Simulation summary

According to ωB97M-V//ωB97X-D3(BJ), gaseous MgClBr (name: bromochloromagnesium) has a Mg 3s character of the added electron's orbital in the geometry-optimised anion of 62 %, a Br 4p character of the added electron's orbital in the geometry-optimised anion of 8 %, a Cl 3p character of the added electron's orbital in the geometry-optimised anion of 6 %, a portion of the geometry-optimised anion's extra-electron orbital falling outside the shells occupied in the free atoms of 21 % and a √⟨r²⟩ of the excess-electron orbital at the anion's equilibrium structure of 2.4 Å.
At the ωB97M-V//ωB97X-D3(BJ) level, gaseous MgCp(NCO) (name: (cyclopentadienyl)(isocyanato)magnesium) shows a Mg 3s character of the added electron's orbital in the geometry-optimised anion of 66 %, a portion of the geometry-optimised anion's extra-electron orbital falling outside the shells occupied in the free atoms of 24 % and a √⟨r²⟩ of the excess-electron orbital at the anion's equilibrium structure of 2.5 Å.